Calculations on a Te-for-O substitution in monoclinic Ga₂O₃ (on the O site with 4 Ga neighbours at a mean 2.01 Å, net spin 0 μB at charge +6 and 1 μB at charge +5, in a metastable form at charge +5) with DD-r2SCAN (remark: it has rearranged away from the named sites; the same atoms are lower as another defect; one charge is never the lowest (negative U); an unsure charge correction; the host also self-traps holes; such values missed their lab check) yield an E_em^vert (h⁺ capture, initial q = +5) of 0.48 eV.

Calculations on interstitial C in monoclinic HfO₂ [P2₁/c, no. 14] (net spin 1 μB at charge -3 and 0 μB at charge -4, in a metastable form at charge -4) with r2SCAN (remark: one charge is never the lowest (negative U); the same atoms are lower as another defect; the host also self-traps holes; such energies were too low in their lab check) yield an E_em^vert (h⁺ capture, initial q = -4) of 2.25 eV.

With r2SCAN, we obtain for a defect pair of S at a substitutional site and interstitial Ni in Si-I (net spin 0 μB at charge +2 and 1 μB at charge +1) (remark: such energies were too low in their lab check) a photon energy of vertical emission on electron capture at charge +2, if radiative of 0.55 eV, a vertical optical transition energy for electron ionization at q = +1 of 0.67 eV, an E_em^vert (h⁺ capture, initial q = +1) of 0.11 eV and a vertical valence-band-to-defect transition energy, initial charge +2 of 0.23 eV.

Calculations on a Se-for-O substitution in sapphire (Al₂O₃) (net spin 1 μB at charge +3 and 0 μB at charge +2, in a metastable form at charge +3) with HSE06 (remark: one charge is never the lowest (negative U); such energies were too low in their lab check) yield a photon energy of vertical emission on electron capture at charge +3, if radiative of 5.39 eV and a vertical valence-band-to-defect transition energy, initial charge +3 of 2.72 eV.

With DD-r2SCAN, we obtain for interstitial Mo in 4H-SiC (net spin 1 μB at charge +1 and 0 μB at charge 0) (remark: such values missed their lab check) a photon energy of vertical emission on electron capture at charge +1, if radiative of 1.03 eV, a vertical optical transition energy for electron ionization at q = 0 of 1.83 eV, an E_em^vert (h⁺ capture, initial q = 0) of 1.67 eV and a vertical valence-band-to-defect transition energy, initial charge +1 of 2.47 eV.

Calculations on interstitial C in diamond-cubic Ge [Fd-3m] (net spin 1 μB at charge +1 and 0 μB at charge 0) with DD-r2SCAN (remark: the spin is unsure; such values missed their lab check) yield a photon energy of vertical emission on electron capture at charge +1, if radiative of 0.29 eV, a vertical optical transition energy for electron ionization at q = 0 of 0.66 eV and a vertical valence-band-to-defect transition energy, initial charge +1 of 0.42 eV.

With r2SCAN, we obtain for a Cu-for-Hf substitution in HfZrO₄ [Pc, no. 7] (net spin 3 μB at charge 0 and 2 μB at charge -1) (remark: the same atoms are lower as another defect; the spin is unsure; such energies were too low in their lab check) a photon energy of vertical emission on electron capture at charge 0, if radiative of 3.10 eV.

With HISS, we obtain for a Ru-for-Al substitution in wurtzite AlN [P6₃mc, no. 186] (net spin 0 μB at charge +1 and 1 μB at charge 0) (remark: such values missed their lab check) a photon energy of vertical emission on electron capture at charge +1, if radiative of 2.70 eV, a vertical optical transition energy for electron ionization at q = 0 of 4.42 eV, an E_em^vert (h⁺ capture, initial q = 0) of 2.20 eV and a vertical valence-band-to-defect transition energy, initial charge +1 of 3.92 eV.